The initial uptake of tricarbonyl(trimethylenemethane)ruthenium after the inhibitor (dimethylamino)trimethylsilane (100 Pa; a layer with a one-molecule gap in each cell wherever it stays) on Si(100)-(2×1) with H-Si-Si-H dimers versus OH-terminated amorphous SiO₂ (4.1 groups/nm²) (p_precursor = 10 Pa) was studied in transition-state theory on r2SCAN+rVV10 (no better than guessing on published processes) (remark: this method missed its lab check on sticking probabilities; first steps on ideal surfaces, not a film's selectivity; one patch of a glass that a learned potential made; the limits are for a further step that takes 1 s or no time; the reference surface relaxed to a lower form; the slab has a lower form; this approach missed its lab check on selectivity; uptake on H-terminated Si is rough; uptake on SiO2 is rough), where its lower bound for the base-10 logarithm of the ratio of uptake rates on H-passivated Si versus SiO₂ at 250 °C equals 0.7 and its upper limit of the log10 uptake rate ratio, H-terminated Si vs. SiO₂, at 250 °C equals 2.5.